DFT results

TaSrBa2O6 [P21/c, monoclinic] was studied in MS-B86bl, where its mean density of states in a window of roughly ±0.4 eV centred on EF equals 0.972 states/eV per atom.
Within GGA-PBEsol, a gold dopant on a tin site (Au_Sn) in Sn2Ru [I4/mcm, tetragonal] (on 1 of 16 sublattice sites) is found to have a mean density of states in a window of roughly ±0.4 eV centred on EF of 0.667 states/eV per atom.
Chevrel-phase YMo6S8 [R-3] was studied in HSE03, where its mean density of states in a window of roughly ±0.4 eV centred on EF equals 0.324 states/eV per atom.
A tin dopant on a palladium site (Sn_Pd) in B2 AlPd (on 1 of 16 sublattice sites) was studied in HSE, where its mean density of states in a window of roughly ±0.4 eV centred on EF equals 0.235 states/eV per atom.
Within TASK, a silver dopant on an iridium site (Ag_Ir) in AlGa4Ir [I4/mcm, tetragonal] (with 25% silver) (remark: doubtful: the k-mesh, or the interpolation on it, may be too coarse) is found to have a mean density of states in a window of roughly ±0.4 eV centred on EF of 0.304 states/eV per atom.
B2 cobalt monoaluminide was studied in r²SCAN+rVV10, where its mean density of states in a window of roughly ±0.4 eV centred on EF equals 0.454 states/eV per atom.
InFe2Hf3 [P4/mmm, tetragonal] was studied in AM05, where its mean density of states in a window of roughly ±0.4 eV centred on EF equals 0.689 states/eV per atom.
Within GGA-PBEsol, a neutral chromium vacancy (V_Cr) in CrTaP [P31m, trigonal] (27-site supercell) is found to have a mean density of states in a window of roughly ±0.4 eV centred on EF of 0.619 states/eV per atom, a net μ_spin per cell of 0.000 μ_B and a maximum atom-resolved spin moment of 0.000 μ_B.
Sb substituting for Se (site 7 of 7) in Mo3VSe7Te [P3m1] (3.57% Sb) was studied in r²SCAN+D3(BJ), where its mean density of states in a window of roughly ±0.4 eV centred on EF equals 0.273 states/eV per atom, its spin polarization near the Fermi level equals -3.70 %, its net μ_spin per cell equals 3.891 μ_B and its maximum atom-resolved spin moment equals 1.136 μ_B.
A neutral arsenic vacancy (V_As) (site 1 of 3) in ordered In0.6Al0.4As [C2/m, monoclinic] (30-site supercell) was studied in GGA-PBEsol, where its mean density of states in a window of roughly ±0.4 eV centred on EF equals 0.364 states/eV per atom.
I substituting for Te in Ir2AuTe4 [Fd-3m] (1 in 32) was studied in HSE, where its mean density of states in a window of roughly ±0.4 eV centred on EF equals 0.300 states/eV per atom.
A neutral zirconium vacancy (V_Zr) (site 4 of 4) in Zr5HfN3 [Cmmm, orthorhombic] (36-site supercell) was studied in HSE, where its mean density of states in a window of roughly ±0.4 eV centred on EF equals 0.424 states/eV per atom.
Within GGA-PBEsol, a neutral platinum antisite on the iridium site (Pt_Ir) in ZnPt2IrSc4 [R-3m, rhombohedral] (32-site supercell) is found to have a mean density of states in a window of roughly ±0.4 eV centred on EF of 0.615 states/eV per atom.
Within r²SCAN+SOC, a neutral Cu-on-Zn antisite (site 3 of 3) in Cu6Zn6In [C2/m] (26-atom cell) is found to have a mean density of states in a window of roughly ±0.4 eV centred on EF of 0.236 states/eV per atom.
Within DFT-LDA, AlPtIr2Mo12 [Pmm2, orthorhombic] is found to have a mean density of states in a window of roughly ±0.4 eV centred on EF of 0.897 states/eV per atom.
Within DFT-LDA, AlPt2 [I4/mmm, tetragonal] is found to have a mean density of states in a window of roughly ±0.4 eV centred on EF of 0.362 states/eV per atom.
A manganese dopant on an iron site (Mn_Fe) in AlFe2Si [P4/mmm, tetragonal] (on 1 of 16 sublattice sites) was studied in SOGGA, where its mean density of states in a window of roughly ±0.4 eV centred on EF equals 0.770 states/eV per atom, its spin polarization near the Fermi level equals -6.83 %, its net μ_spin per cell equals 3.281 μ_B and its maximum atom-resolved spin moment equals 2.074 μ_B.
A neutral germanium antisite on the yttrium site (Ge_Y) in Pt2YGe [P63/mmc, hexagonal] (32-site supercell) was studied in HSE, where its mean density of states in a window of roughly ±0.4 eV centred on EF equals 0.282 states/eV per atom.
Within HSE, C substituting for O in Ti6O [P-31c] (1 in 6) is found to have a mean density of states in a window of roughly ±0.4 eV centred on EF of 0.423 states/eV per atom.
MoTi4 [P-1, triclinic] was studied in GGA-PBEsol, where its mean density of states in a window of roughly ±0.4 eV centred on EF equals 1.518 states/eV per atom.
Ti3MoC3 [Cmcm] was studied in BEEF-vdW, where its mean density of states in a window of roughly ±0.4 eV centred on EF equals 0.399 states/eV per atom.
Within GGA-PBEsol, Ru4YLa [F-43m, cubic] is found to have a mean density of states in a window of roughly ±0.4 eV centred on EF of 1.379 states/eV per atom.
A neutral palladium antisite on the nickel site (Pd_Ni) in Ni3PdGeSi3 [R3, rhombohedral] (32-site supercell) was studied in HSE (remark: doubtful: the average over energy may be far from the value at the Fermi level itself, and can even change the other way), where its mean density of states in a window of roughly ±0.4 eV centred on EF equals 0.276 states/eV per atom.
Within DFT-LDA, Hf substituting for Mo (next to 4 Mo and 12 Ru) in Ti3Mo3Ru7 [R3m] (1 in 12) is found to have a mean density of states in a window of roughly ±0.4 eV centred on EF of 1.183 states/eV per atom.
Within GGA-PBEsol, Si6C [R3m, rhombohedral] is found to have a mean density of states in a window of roughly ±0.4 eV centred on EF of 0.117 states/eV per atom.
Co4Rh3 [R3m, rhombohedral] was studied in r²SCAN+rVV10, where its mean density of states in a window of roughly ±0.4 eV centred on EF equals 1.042 states/eV per atom, its spin polarization near the Fermi level equals -41.54 % and its maximum atom-resolved spin moment equals 2.155 μ_B.
Pt3Ag2Cu2 [C2/m] was studied in GGA-PBEsol, where its mean density of states in a window of roughly ±0.4 eV centred on EF equals 0.601 states/eV per atom.
A neutral lanthanum interstitial (La_i) in ZrLa6O12 [R-3, rhombohedral] (38-site supercell) was studied in r²SCAN, where its mean density of states in a window of roughly ±0.4 eV centred on EF equals 0.736 states/eV per atom.
Within HSEsol, MnFe5Co6 [Immm] is found to have a mean density of states in a window of roughly ±0.4 eV centred on EF of 0.124 states/eV per atom, a spin polarization near the Fermi level of 85.99 % and a maximum atom-resolved spin moment of 3.646 μ_B.
A neutral aluminum vacancy (V_Al) in Sn2Al3CoSc3 [P31m, trigonal] (27-site supercell) was studied in HSE, where its mean density of states in a window of roughly ±0.4 eV centred on EF equals 0.285 states/eV per atom.
Within GGA-PBEsol, Li substituting for Ag in PdAg3 [P63/mmc] (1 in 18) is found to have a mean density of states in a window of roughly ±0.4 eV centred on EF of 0.288 states/eV per atom.
Within vdW-DF2, Al3Ru6TaTi2 [P-3m1, trigonal] is found to have a mean density of states in a window of roughly ±0.4 eV centred on EF of 0.706 states/eV per atom.